Computed values

At the DFT-HSE06 level, a (010)-oriented Si3Sn surface (space group Imm2, orthorhombic) (film thickness: 13.2 Å, termination: H) shows a computed band gap of 0.87 eV.
According to DFT-r2SCAN, Cr3Pt12V (space group Im-3m, cubic) has a volume of 14.8 Å³/atom.
According to DFT-HSE06, substitutional tellurium on the arsenic site in a sheet of AsGeSe (site fraction 1/12) (remark: doubtful: it includes the strain energy of another functional's geometry) has a substitution energy of 1.01 eV.
According to DFT-r2SCAN, Pb6S3Se2Te (space group P-3m1, trigonal) has a computed widest gap near the Fermi level of 0.653 eV and a computed gap between filled and empty levels of 0.653 eV.
At the SCAN+rVV10 level, Ba substituting for Sr in Sr2RuAlO6 (space group Fm-3m) (1 in 8) (remark: not the ground state) shows a net spin moment of the cell of 12 μB and a largest spin moment on one atom of 1.915 μB.
According to HSE06+D3(BJ), substitutional sulfur on the tellurium site in Te2V3 (space group I4/mmm, tetragonal) (site fraction 1/10) (remark: doubtful: it includes the strain energy of another functional's geometry) has a substitution energy of -1.18 eV.
At the DFT (LDA) level, a neutral O vacancy in Zr4CO (space group Pnc2) (24-atom cell) shows a density of states within about 0.4 eV of the Fermi level of 0.814 states/eV per atom.
At the DFT-HSE06 level, zinc-blende BeS (space group F-43m) shows a computed widest gap near the Fermi level of 4.102 eV and a computed gap between filled and empty levels of 4.102 eV. When BeS (F-43m) is measured, the band gap is 5.5 eV.
At the DFT-r2SCAN level, Mg4MnNi7 (space group Cmm2, orthorhombic) (short dopant–dopant distance) (remark: doubtful) shows a spin polarisation near the Fermi level of -9.64 % and a net spin moment of the cell of 9.586 μB.
At the SCAN level, a (110)-oriented antifluorite CMg2 surface (11.5 Å thick) shows a computed band gap of 0.72 eV.
At the DFT-r2SCAN level, neutral hydrogen at an interstitial site in Co5Ti3 (space group Pbam, orthorhombic) (titanium-rich, 32 atoms/cell) (remark: doubtful) shows a formation energy of -0.03 eV.
According to DFT-PBEsol, a (010)-oriented Ga2Mg3Pd3 surface (space group Cmcm, orthorhombic) (9.9 Å thick) has a density of states within about 0.2 eV of the Fermi level of 0.346 states/eV per atom.
According to DFT-HSE06, CaOSSr (space group I41md, tetragonal) has a volume of 20.7 Å³/atom.
At the DFT-HSE06 level, substitutional zirconium on the hafnium site (site 1 of 2) in Hf2N6Nb3Ta (space group P3m1, trigonal) (site fraction 1/8) shows a substitution energy of -0.11 eV.
According to r²SCAN+SOC, AgLaY4 (space group P4/mmm, tetragonal) has a computed band gap of 0.00 eV.
At the AM05 level, substitutional arsenic on the tellurium site in GeSc2Te (space group R-3m, rhombohedral) (site fraction 1/7) (remark: doubtful: it includes the strain energy of another functional's geometry) shows a substitution energy of 0.32 eV.
According to r²SCAN+rVV10, HfS2 (space group R-3m) has a hole mass (harmonic mean over directions) of 0.798 m_e.
According to optB86b-vdW, substitutional hafnium on the zirconium site in SZr (space group P4/nmm, tetragonal) (site fraction 1/16) (remark: doubtful: it includes the strain energy of another functional's geometry) has a substitution energy of 0.44 eV.
At the DFT-HSE06 level, Bi substituting for W (site 5 of 6) in Ta3W12Mo (space group C2/m) (1 in 36) (remark: doubtful) shows a substitution energy of 3.05 eV.
According to GW (G₀W₀@r²SCAN), GeO4Zr (space group C2/c, monoclinic) has a computed widest gap near the Fermi level of 5.969 eV and a computed gap between filled and empty levels of 5.969 eV.
According to PET-MAD-S 1.6 (machine-learned potential), NbRu2V (space group P4/mmm, tetragonal) has a formation energy of -0.30 eV/atom.
At the DFT-PBEsol level, GePd4 (space group Cmmm, orthorhombic) shows a lowest optical phonon at the zone centre (negative if imaginary) of 105.9 cm⁻¹.
At the HISS level, the (11-20) surface of NaYTl2Cl6 (space group R-3) (7.5 Å film) shows an electron affinity of 2.23 eV.
At the MACE-MPA-0 (machine-learned potential) level, Ca3Pt3Ni2PdGe6 (space group F222) shows a volume of 18.4 Å³/atom.
At the DFT-r2SCAN level, a (110) film of HfTiMoNi (about 9 Å thick, with Fe for the outermost Ni) (remark: doubtful) shows a density of states within about 0.2 eV of the Fermi level of 0.851 states/eV per atom, a spin polarisation near the Fermi level of -21.30 % and a largest spin moment on one atom of 2.664 μB.
According to DFT-HSE06, a neutral bismuth antisite on the antimony site in Ag2BiK4Sb (space group Amm2, orthorhombic) (32-atom supercell, referenced to the pure elements) (remark: doubtful: it includes the strain energy of another functional's geometry) has a formation energy of 0.30 eV.
According to optB88-vdW, the (110) surface of BaAg2Sb2 (space group P4/nmm) (7.2 Å film) has a density of states within about 0.2 eV of the Fermi level of 0.565 states/eV per atom.
According to r²SCAN+rVV10, a (100)-oriented CuNi2Zr surface (space group I4/mmm, tetragonal) (7.6 Å thick) has a density of states within about 0.2 eV of the Fermi level of 0.824 states/eV per atom.
According to DFT-r2SCAN, a neutral silver antisite on the selenium site (next to 1 Ag and 3 Mo) in AgMo6Se8 (space group R-3, rhombohedral) (30-atom supercell, referenced to the pure elements) has a formation energy of 2.57 eV.
At the DFT (LDA) level, BiMg15Te16 (space group I-43m, cubic) (remark: doubtful) shows a largest spin moment on one atom of 0.001 μB.
According to DFT-r2SCAN, NbVMoSi2 (space group Cmmm) has a volume of 14.4 Å³/atom.
At the TM level, Nb substituting for V (site 2 of 2) in V2WMoSi8 (space group P2/m) (1 in 4) (remark: doubtful: it includes the strain energy of another functional's geometry) shows a substitution energy of 0.07 eV.